First-principles data

Formula	Space group	System	Theory	Remark	Result
tetragonal HfZr3O8	I-42m	-	DFT (PBEsol)	doubtful	volume 11.0 Å³/atom
monoclinic ZrWN2O2	C2/m	-	DFT (PBEsol)	-	lattice parameter a 13.20 angstrom; cell parameter along the b axis 3.891 angstrom; unit-cell parameter c 6.781 angstrom; crystal density 6.684 g/cm^3; average nearest-neighbor distance 1.940 angstrom; lattice angle β of the conventional cell 107.0 °
rhombohedral AlInO3	R3c	neutral vacancy on the oxygen sublattice, 40-atom supercell, elemental reference states	DFT (PBE)	doubtful: it includes the strain energy of another functional's geometry	formation enthalpy 4.47 eV
In2Ga2P3As	Pmm2	neutral In-on-As antisite, 32-atom cell	DFT (PBEsol)	-	average outward movement of the atoms coordinating the defect site 0.076 angstrom; largest host-atom relaxation distance 0.341 angstrom